First-principles data

Crystal, Space group, Theory, E_form [eV per atom]
ZrMn2FeRh4Ga2, C2/m, DFT-r2SCAN, -0.59
Al2TiTe5, P-1, r²SCAN+rVV10, -0.62
AlCrGeSe5, P-1, r²SCAN+rVV10, -0.69
In2IrO5, C2/c, DFT-r2SCAN, -1.39
WOSe, Pbca, r²SCAN+rVV10, -1.30
CoSiTe4, P21, r²SCAN+rVV10, -0.09
Ga2TiO4Se, I4/mmm, r²SCAN+U+rVV10, -2.03
W3Ni, Cmmm, DFT-r2SCAN, 0.10
NiAs2S4, C2/m, r²SCAN+rVV10, -0.24
CuFeHf2O6, P21/c, r²SCAN+U, -2.80
LiFe4N4, P21/m, DFT-r2SCAN, -0.13
Ti2MoN4, P2/m, DFT-r2SCAN, -1.30
Bi3InTe6, P2/m, r²SCAN+rVV10, -0.30
YGaMoO6, P21/c, r²SCAN+rVV10, -2.70
BaGeSb2, I-42d, DFT-r2SCAN, -0.53
NbFeSn, F-43m, DFT-r2SCAN, -0.03